Calculated properties

In the lab, Cr2O3 (R-3c) shows an ordered moment of 2.76 μB (corundum, for Cr).
Q: What does r2SCAN+U give for α-Cr2O3?
A: The largest atom-resolved magnetic moment is 2.40 Bohr magnetons, the magnetization is 0.00 T and the E(lowest non-FM order) − E(FM) is -46 meV per magnetic atom.

Task: estimate the r2SCAN result for Sc2Rh3Al9 (space group C2/c).
Answer: elastic shear modulus 83 GPa and modulus of elasticity in tension 207 GPa

Q: What does r2SCAN give for Ca15OsO16 (space group Cmmm)?
A: The incompressibility is 123 GPa.

Q: What does PBEsol give for Ti5Nb3SnO (space group C2221)?
A: The ρ_calc is 6.80 g/cc, the energy relative to the most stable decomposition products is 93 meV atom⁻¹ and the total density of states (TDOS) at EF is 1.07 per eV per atom.

Q: What does r2SCAN give for the Na8CaZnW2N8(010) surface (space group C2) (remark: may be polar)?
A: The γ_surf is 0.61 J m⁻².

Q: What does r2SCAN+D4 give for V3SbTe2 (space group Cmcm)?
A: The net magnetization is 0.00 μB per atom.

Q: What does r2SCAN give for the ThC(10-10) surface (space group P63/mmc)?
A: The work function Φ is 2.63 eV.

Task: estimate the r2SCAN+rVV10 result for CsNbTe3 (space group P63/mmc).
Answer: atomic volume 35.5 A^3/atom